SrCuZnAl3 (P-6m2) by DFT (PBEsol) => crystal density 4.49 g/cm^3, Fermi-level density of states 0.27 per eV per atom
LiYSi (P63/mmc), (10-14) surface by DFT (PBEsol) => work function Φ 3.25 eV
zirconium tantalum nitride (Zr$_4$TaN$_7$) (C2, no. 5) by HSEsol => calculated min. direct gap 1.20 eV, calculated E$_g$^SOC 0.70 eV, crystal density 7.73 g/cm^3, decomposition energy (negative if stable) 20 meV/atom
gallium sulfide (Ga$_3$S$_4$) (Fd$\bar{3}$m, no. 227) by DFT (r2SCAN) => cell volume per atom 19.1 Å³/atom
silver cadmium gallium telluride (AgCd$_2$GaTe$_4$) (I$\bar{4}$2m, no. 121), temperature: 300, bands: hse06, carriers: electrons, doping: 19 by strained cells' stresses (r2SCAN+rVV10) => AMSET input longitudinal modulus 66 GPa
strontium palladium oxide (Sr$_3$Pd$_2$O$_5$) (Immm, no. 71) by HSE06 with spin-orbit coupling where it matters, at 300 K => electron density-of-states effective mass (HSE06) 1.20 m₀
Cu2ZnGaTe4 (I-42m) by r2SCAN+rVV10 => enthalpy of formation -0.30 eV atom⁻¹
Y$_3$ScSi$_4$O$_{14}$ (P2, no. 3), temperature: 300 by DFT (r2SCAN) => maximum directional lattice thermal conductivity at 300 K from the Boltzmann transport equation with r2SCAN 7.70 W m-1 K-1, average LTC at 300 K excluding isotope scattering, from r2SCAN Boltzmann transport calculations 6.45 W m-1 K-1, fractional four-phonon contribution to the inverse lifetime of heat-carrying phonons at 300 K from Boltzmann transport theory at the r2SCAN level 9.7 %, phonon MFP at 50% of cumulative κ$_L$ at 300 K from the Boltzmann transport equation with r2SCAN 51.8 nm, κ$_L$ along a at 300 K (BTE, r2SCAN) 7.61 W m-1 K-1, b-axis lattice thermal conductivity at 300 K from the Boltzmann transport equation with r2SCAN 4.72 W m-1 K-1